formula	space group	method	result
cubic NiP2	Pa-3	r2SCAN meta-GGA	first moment of the normalized nickel partial phonon density of states 263 cm^-1; first moment of the normalized phosphorus partial phonon density of states 333 cm^-1
tetragonal Zn$_2$GeS$_4$	#121	r2SCAN meta-GGA	first moment of the normalized zinc partial phonon density of states 146 cm^-1; first moment of the normalized germanium partial phonon density of states 213 cm^-1; first moment of the normalized sulfur partial phonon density of states 266 cm^-1
triclinic C$_3$H$_4$LiN$_7$O	#2	r²SCAN+rVV10	first moment of the normalized lithium partial phonon density of states 424 cm^-1; first moment of the normalized carbon partial phonon density of states 918 cm^-1; first moment of the normalized oxygen partial phonon density of states 401 cm^-1; first moment of the normalized nitrogen partial phonon density of states 730 cm^-1; first moment of the normalized hydrogen partial phonon density of states 1673 cm^-1
monoclinic rubidium potassium thallium oxide (RbKTl$_2$O$_2$)	#8	r2SCAN meta-GGA	first moment of the normalized rubidium partial phonon density of states 87 cm^-1; first moment of the normalized potassium partial phonon density of states 120 cm^-1; first moment of the normalized thallium partial phonon density of states 74 cm^-1; first moment of the normalized oxygen partial phonon density of states 280 cm^-1
tetragonal Ba$_2$CuO$_2$Se	#123	r2SCAN meta-GGA	⟨ω$_{ph}$⟩ 188 cm^-1; Debye temperature from the first moment of the phonon density of states 361 K; largest gap in the vibrational density of states (VDOS) 0 cm^-1; zero-point energy 35.0 meV atom⁻¹; specific heat at constant volume at 298 K 0.306 J g⁻¹ K⁻¹
Pd3NdS4	Pm-3n	r2SCAN meta-GGA	first moment of the normalized neodymium partial phonon density of states 91 cm^-1; first moment of the normalized palladium partial phonon density of states 130 cm^-1; first moment of the normalized sulfur partial phonon density of states 271 cm^-1
η-Nb$_3$Fe$_3$N	#227	r2SCAN meta-GGA	first moment of the normalized niobium partial phonon density of states 180 cm^-1; first moment of the normalized iron partial phonon density of states 221 cm^-1; first moment of the normalized nitrogen partial phonon density of states 531 cm^-1
rhombohedral magnesium hafnium oxide (MgHfO$_3$)	#161	r2SCAN meta-GGA	first moment of the normalized magnesium partial phonon density of states 325 cm^-1; first moment of the normalized hafnium partial phonon density of states 163 cm^-1; first moment of the normalized oxygen partial phonon density of states 450 cm^-1
orthorhombic Ni(O$_2$)$_2$F$_2$	#29	r²SCAN+rVV10	first moment of the normalized nickel partial phonon density of states 243 cm^-1; first moment of the normalized oxygen partial phonon density of states 387 cm^-1; first moment of the normalized fluorine partial phonon density of states 309 cm^-1
rhombohedral molybdenum boride (MoB$_3$)	#166	r2SCAN meta-GGA	first moment of the normalized molybdenum partial phonon density of states 239 cm^-1; first moment of the normalized boron partial phonon density of states 658 cm^-1
cubic Pt-Cu compound PtCu$_7$	#225	r2SCAN meta-GGA	first moment of the normalized platinum partial phonon density of states 128 cm^-1; first moment of the normalized copper partial phonon density of states 168 cm^-1
Ba2ScAlTe5	Cmc21	r²SCAN+rVV10	first moment of the normalized barium partial phonon density of states 82 cm^-1; first moment of the normalized scandium partial phonon density of states 173 cm^-1; first moment of the normalized aluminum partial phonon density of states 268 cm^-1; first moment of the normalized tellurium partial phonon density of states 94 cm^-1
Cu2MnGaSe4	I-4	r2SCAN meta-GGA	first moment of the normalized copper partial phonon density of states 130 cm^-1; first moment of the normalized manganese partial phonon density of states 172 cm^-1; first moment of the normalized gallium partial phonon density of states 167 cm^-1; first moment of the normalized selenium partial phonon density of states 154 cm^-1
orthorhombic terbium cobalt oxide (TbCoO$_3$)	#62	r²SCAN+U	first moment of the normalized terbium partial phonon density of states 143 cm^-1; first moment of the normalized cobalt partial phonon density of states 327 cm^-1; first moment of the normalized oxygen partial phonon density of states 469 cm^-1
tetragonal magnesium mercury sulfide (MgHgS$_2$)	#115	r2SCAN meta-GGA	first moment of the normalized magnesium partial phonon density of states 254 cm^-1; first moment of the normalized mercury partial phonon density of states 56 cm^-1; first moment of the normalized sulfur partial phonon density of states 238 cm^-1
triclinic Cu$_3$(AsO$_4$)$_2$	#2	r2SCAN meta-GGA	first moment of the normalized copper partial phonon density of states 200 cm^-1; first moment of the normalized arsenic partial phonon density of states 322 cm^-1; first moment of the normalized oxygen partial phonon density of states 471 cm^-1
KGdMo2O8	P-1	r2SCAN meta-GGA	first moment of the normalized potassium partial phonon density of states 136 cm^-1; first moment of the normalized gadolinium partial phonon density of states 125 cm^-1; first moment of the normalized molybdenum partial phonon density of states 284 cm^-1; first moment of the normalized oxygen partial phonon density of states 436 cm^-1
monoclinic lithium niobium oxide (LiNb$_3$O$_8$)	#15	r2SCAN meta-GGA	first moment of the normalized lithium partial phonon density of states 266 cm^-1; first moment of the normalized niobium partial phonon density of states 244 cm^-1; first moment of the normalized oxygen partial phonon density of states 440 cm^-1
LaScSb	I4/mmm	r²SCAN+rVV10	first moment of the normalized lanthanum partial phonon density of states 98 cm^-1; first moment of the normalized scandium partial phonon density of states 167 cm^-1; first moment of the normalized antimony partial phonon density of states 113 cm^-1
Th3P4-type Zr$_3$N$_4$	-	r2SCAN meta-GGA	first moment of the normalized zirconium partial phonon density of states 212 cm^-1; first moment of the normalized nitrogen partial phonon density of states 491 cm^-1
monoclinic Na$_2$S$_4$O$_6$·2H$_2$O	#5	r2SCAN meta-GGA	first moment of the normalized sodium partial phonon density of states 184 cm^-1; first moment of the normalized hydrogen partial phonon density of states 1675 cm^-1; first moment of the normalized sulfur partial phonon density of states 444 cm^-1; first moment of the normalized oxygen partial phonon density of states 448 cm^-1
Ca2SiS4	Pnma	r2SCAN meta-GGA	first moment of the normalized calcium partial phonon density of states 175 cm^-1; first moment of the normalized silicon partial phonon density of states 393 cm^-1; first moment of the normalized sulfur partial phonon density of states 239 cm^-1
orthorhombic barium lanthanum selenide (BaLa$_2$Se$_4$)	#62	r²SCAN+rVV10	first moment of the normalized barium partial phonon density of states 85 cm^-1; first moment of the normalized lanthanum partial phonon density of states 108 cm^-1; first moment of the normalized selenium partial phonon density of states 124 cm^-1
C2H12F6N2Si	Pnnm	r²SCAN+rVV10	first moment of the normalized nitrogen partial phonon density of states 705 cm^-1; first moment of the normalized hydrogen partial phonon density of states 1741 cm^-1; first moment of the normalized silicon partial phonon density of states 556 cm^-1; first moment of the normalized carbon partial phonon density of states 711 cm^-1; first moment of the normalized fluorine partial phonon density of states 338 cm^-1